Calculated properties

Calculations on an In atom (bonded to 6 O at 2.04 to 2.33 Å) in amorphous In-Ga-Zn oxide (In:Ga:Zn = 3:1:1) (defect-free, quenched sample 5) with LAK on r2SCAN geometries (remark: such values missed their lab check, which had only other elements; a learned potential made the glass) yield a ¹¹⁵In nuclear quadrupole coupling constant (C_Q) of 187 MHz.
With HSE06 on r2SCAN geometries, we obtain for an In atom (neighbours O at 2.14, 2.14, 2.22, 2.22 and 2.53 Å; H at 1.91 Å; nearest metal Ga at 3.00 Å; 1.91 Å from the defect) at an O vacancy holding two H (charge 0; as two H on metals; the missing O was bonded to 2 In and 1 Ga; nearest metals Ga at 2.0 Å, In at 2.0 Å, In at 2.2 Å, Ga at 3.2 Å and Ga at 3.4 Å) in amorphous In-Ga-Zn oxide (In:Ga:Zn = 3:2:1) (remark: such values missed their lab check, which had only other elements; a learned potential made the glass; the sign means little, as η is near 1) a ¹¹⁵In nuclear quadrupole coupling constant (C_Q) of 107 MHz and a ηQ of 0.99.
With HSE06 on r2SCAN geometries, we obtain for an In atom (bonded to 5 O; to 6 O without the defect; 3.92 Å from the defect) at an O vacancy holding one H (charge -1; as H on metal; the missing O was bonded to 4 In; nearest metals In at 1.9 Å, In at 2.0 Å, In at 2.3 Å, In at 2.9 Å and Zn at 3.7 Å) in amorphous In-Zn oxide (In:Zn = 5:1) (remark: such values missed their lab check, which had only other elements; a learned potential made the glass; it may ionize in a larger cell; metals trap two of the electrons, and in HSE06 such forms are almost never as stable as charge +1) a ¹¹⁵In nuclear quadrupole coupling constant (C_Q) of -301 MHz.
Calculations on an In atom (bonded to 6 O; 3.73 Å from the defect) at interstitial H (charge -1; as H on metal; nearest metals Zn at 1.7 Å, In at 1.9 Å, In at 3.1 Å, Zn at 3.2 Å and In at 3.2 Å) in amorphous InGaZnO_x (In/Ga/Zn molar ratio 4/1/1) with r2SCAN (remark: such values missed their lab check, which had only other elements; a learned potential made the glass; usually not the lowest form at this charge) yield a ¹¹⁵In nuclear quadrupole coupling constant (C_Q) of 114 MHz and a ηQ of 0.73.